Simulation summary

rhombohedral RbS2Sc(11-20) in R-3m, 7.6 Å film by r2SCAN -> surface formation energy 0.50 J/m2
trigonal BaIO6Rh(11-20) in P312, 10.5 Å film by r2SCAN -> average nearest-neighbor distance 1.954 Å, film thickness measured between the outermost atomic centers 10.05 Å, minimum distance between any two atoms 1.761 Å
tetragonal Cu5ScSn2 in P4/mmm by r²SCAN-L -> density of states within about 0.4 eV of the Fermi energy 0.328 states/eV per atom
Au3Cu in P63/mmc, (10-10) surface, 9.7 Å film by r²SCAN+SOC (remark: doubtful) -> density of states within about 0.2 eV of the Fermi energy 0.309 states/eV per atom
tetragonal Se4Ta5 in I4/m by PBEsol -> ΔEf -0.55 eV atom⁻¹
alpha-quartz germania, Zn substituting for Ge, 1 in 9 by r²SCAN+rVV10 -> substitution energy E_sub 5.61 eV
rhombohedral CoNi3Pt in R3m by PBEsol -> K0 238 GPa
monoclinic Se6Sn5 in C2/m by HSE06 (remark: doubtful: it includes the strain energy of another functional's geometry) -> ΔEf -0.36 eV atom⁻¹
tetragonal Co2Cr2NbV3 in I4mm by PBEsol+DMFT -> largest local d moment surviving at long times in the paramagnet 0.495 Bohr magnetons, max. instantaneous d moment 1.907 Bohr magnetons, quasiparticle mass enhancement 1.545
CrCo3 in Pm-3m, W substituting for Cr, 1 in 8 by PBEsol -> spin polarisation near the Fermi level -27.50 %
trigonal ordered W0.75Mo0.25SSe0.5Te0.5 in P3m1, As substituting for S (site 4 of 4), 1 in 16 by HSE06+D3(BJ) (remark: doubtful: it includes the strain energy of another functional's geometry) -> substitution energy E_sub 1.72 eV
cubic CuHfInPt(110) in F-43m, 4.6 Å film by r2SCAN -> surface formation energy 1.46 J/m2